DFT results

Calculations on the (10-10) face of TlNO2 (P3121, no. 152) (11.1 Å thin film) with HSE06 hybrid DFT yield a nearest-neighbor distance averaged over all atoms of 1.646 Å, a film thickness measured between the outermost atomic centers of 10.86 Å and a minimum nearest-neighbour distance of 1.228 Å.
Calculations on Lu at the Sn position in Cu3Au-type Pt3Sn (1/8 substitution) with rVV10 (remark: doubtful: it includes the strain energy of another functional's geometry) yield a substitution energy of -2.80 eV.
Calculations on the (100) face of Y2Sc2CSb2 (I4/mmm, no. 139) (8.9 Å thin film) with HSE06 hybrid DFT yield a calculated electronic band gap of 0.00 eV.
Calculations on Eu at the La position in MgLa2TiO6 (P21/c, no. 14) (1/8 substitution) with DFT (PBEsol) yield a cell parameter a of 5.507 Å, a unit cell dimension b of 5.575 Å, a unit cell dimension c of 9.552 Å, a doped-site bond distance d_avg, averaged over the 8 nearest neighbours of 2.521 Å and a ΔV/V (per-atom volumes) of -0.460 %.
Calculations on the (001) face of HfZr2CN2 (I4/mmm, no. 139) (13.8 Å thin film) with DFT (PBEsol) yield a surface energy of 1.34 J/m2.
Calculations on the (11-20) face of GaAl3AsSb3 (P3m1, no. 156) (6.4 Å thin film) with r2SCAN meta-GGA yield an EA of 4.47 eV.
With HSE06 hybrid DFT, we obtain for the (010) face of Cu2ZnSiS3Se (Cm, no. 8) (14.8 Å thin film) a surface energy of 0.47 J/m2.
Calculations on a neutral Ni-on-Ca antisite in CaLaNi4In2 (Pmm2) (32-atom cell, from the pure elements) with MS-B86bl (remark: doubtful: it includes the strain energy of another functional's geometry) yield a defect formation energy of 2.13 eV.
Calculations on Pt5PdGe2Si (Amm2) with HSE06 hybrid DFT yield a calculated electronic band gap of 0.00 eV.
With DFT-LDA, we obtain for the (110) face of Ti5NiGa4 (P4/mmm, no. 123) (7.8 Å thin film) (remark: doubtful: it includes the strain energy of another functional's geometry) a surface energy of 1.93 J/m2.
Calculations on neutral interstitial Cu in K2AlH5 (P4/mmm, no. 123) (32-atom host supercell) with r2SCAN+D3(BJ) yield a net spin magnetic moment per cell of 1 μ_B and a maximum local spin moment of 0.031 μ_B.
With DFT (PBEsol), we obtain for a neutral N vacancy (next to 3 Mg, 2 Nb and 1 Zr) in Mg4ZrNb3N8 (R-3m, no. 166) (32-atom host supercell) a near-Fermi-level density of states (DOS, window half-width ≈ 0.4 eV) of 0.291 states/eV per atom.
Calculations on Ba2HfFeO6 (Fm-3m, no. 225) with r2SCAN meta-GGA yield a near-Fermi-level density of states (DOS, window half-width ≈ 0.4 eV) of 0.158 states/eV per atom, a spin polarization around the Fermi energy of 98.18 % and a maximum local spin moment of 3.481 μ_B.
Calculations on Zn at the Ga position in Sc2ZrGa2 (P4/mbm, no. 127) (1/12 substitution) with r2SCAN meta-GGA yield a near-Fermi-level density of states (DOS, window half-width ≈ 0.4 eV) of 1.048 states/eV per atom.
With PET-MAD-S 1.6 (machine-learned potential), we obtain for ScZrGe4 (Amm2, no. 38) (remark: without LO-TO splitting) a highest Γ-point phonon frequency of 258 cm^-1.
Calculations on Be at the Zn position in hexagonal ZnTiO3 (1/8 substitution) with HSE06 hybrid DFT yield a calculated maximum bandgap in the neighbourhood of the Fermi energy of 4.686 eV and a calculated ε(lowest unoccupied) − ε(highest occupied) of 4.686 eV. Experimentally, undoped ZnTiO3 (R-3) has a band gap of 3.1 eV.
Calculations on the (100) surface of Nb2WMo4 (Fmm2) (4.7 Å film) with HISS yield a calculated electronic band gap of 0.00 eV.
With r2SCAN meta-GGA, we obtain for a neutral Ga vacancy (site 4 of 6) in InGa6As7 (R3m, no. 160) (42-atom host supercell) (remark: doubtful: the moment doesn't fit the electron count, so bands are partly filled on this k-mesh) a net spin magnetic moment per cell of 1.516 μ_B and a maximum local spin moment of 0.215 μ_B.
With r2SCAN+SOC, we obtain for Ge3GaSi32 (Fmm2, no. 42) a calculated maximum bandgap in the neighbourhood of the Fermi energy of 0.295 eV and a calculated ε(lowest unoccupied) − ε(highest occupied) of 0.000 eV.
With PET-OMAD-S (machine-learned potential), we obtain for neutral interstitial H in Ba2SnBi2 (P4/mbm, no. 127) (relative to the pure elements, supercell of 30 atoms) a defect formation energy of 0.24 eV.
With MACE-MPA-0 (machine-learned potential), we obtain for a neutral Se interstitial in K2PbZrSe4 (P2/m) (32-atom cell, from the pure elements) a defect formation energy of 1.02 eV.
Calculations on Cr2Pd5Pt (I4/mmm, no. 139) with MACE-MPA-0 (machine-learned potential) (remark: not the ground state) yield a G_Hill of 79.43 GPa, an E_Hill of 206.4 GPa, a largest normal-mode wavenumber at the simulation cell's Brillouin-zone center of 233.0 cm^-1, a mixing enthalpy with respect to Pm-3m CrPt3 and Pm-3m CrPd3 of -11.05 meV per atom, a ν (Hill average) of 0.299 and an aggregate compressional wave velocity VP of 4.923 km s⁻¹.
With PET-OMat-S (machine-learned potential), we obtain for Na at the Ge position in half-Heusler TiPtGe (1/8 substitution) a substitution energy of 3.40 eV.
With r2SCAN meta-GGA, we obtain for Sc2GeTe4 (I-4m2) a volume per atom of 29.2 Å3/atom.